With DD-PBE0 on HSE06 geometries, we obtain for $\mathrm{Mg_{Si}}$-$\mathrm{N_{O}}$ in low quartz (silicon(IV) oxide) (charge +2, spin 1/2, about C1 symmetry, nucleus: Si with 4 O at 1.59 to 1.70 Å, 2.71 Å from the atom with the most spin) (remark: the isotropic part lacks core polarization) an A$_{iso}$(²⁹Si) of -14.0 MHz and an anisotropic ²⁹Si hyperfine constant b (A∥ = a + 2b) of -1.64 MHz.
Calculations on $\mathrm{Mn_{Si}}$ in diamond cubic elemental silicon (space group Fd$\bar{3}$m, #227) (charge -2, spin 5/2, about Td symmetry, nucleus: Si with 4 Si at 2.34 to 2.36 Å, 5.96 Å from the atom with the most spin, mean of 12 alike) with hybrid DFT (HSE06) (remark: the isotropic part lacks core polarization) yield an A$_{iso}$(²⁹Si) of -2.37 MHz and an anisotropic ²⁹Si hyperfine constant b (A∥ = a + 2b) of -0.27 MHz.
Calculations on $\mathrm{B_{C}}$-$\mathrm{O_{C}}$ in 4H-carborundum (4H polytype, charge 0, spin 1/2, on the hexagonal site of C and the quasi-cubic site of C, about Cs symmetry, nucleus: Si with 4 C at 1.88 to 1.89 Å, 2.91 Å from the atom with the most spin) with hybrid DFT (HSE06) (remark: the isotropic part lacks core polarization) yield an A$_{iso}$(²⁹Si) of -22.6 MHz and an anisotropic ²⁹Si hyperfine constant b (A∥ = a + 2b) of -2.22 MHz.
With r²SCAN on HSE06 geometries, we obtain for Ge on N's site in beta-Si3N4 (space group P63/m) (charge 0, spin 1/2, on the N site with 3 Si at a mean 1.73 Å, about C3h symmetry, nucleus: Si with 3 N at 1.71 to 1.73 Å and 1 Ge at 2.14 Å, 2.14 Å from the atom with the most spin, mean of 3 alike) (remark: this charge is never the stable one; the isotropic part lacks core polarization) an A$_{iso}$(²⁹Si) of 33.7 MHz and an anisotropic ²⁹Si hyperfine constant b (A∥ = a + 2b) of 1.95 MHz.
With DD-PBE0 on HSE06 geometries, we obtain for Sb on Si's site in Si2N2O (space group Cmc21) (charge 0, spin 1/2, about C1 symmetry, nucleus: Si with 1 O at 1.63 Å and 3 N at 1.69 to 1.72 Å, 3.07 Å from the atom with the most spin) (remark: the isotropic part lacks core polarization) an A$_{iso}$(²⁹Si) of 8.83 MHz and an anisotropic ²⁹Si hyperfine constant b (A∥ = a + 2b) of -0.81 MHz.
With PBEsol on HSE06 geometries, we obtain for $\mathrm{V_{Si}}$-$\mathrm{H_{i}}$ in zinc-blende Si$_{0.5}$Ge$_{0.5}$ (an ordered alloy, charge 0, spin 1/2, about Cs symmetry, nucleus: Si with 4 Ge at 2.39 to 2.42 Å, 5.96 Å from the atom with the most spin, mean of 2 alike) (remark: the isotropic part lacks core polarization) an A$_{iso}$(²⁹Si) of -13.6 MHz and an anisotropic ²⁹Si hyperfine constant b (A∥ = a + 2b) of -3.81 MHz.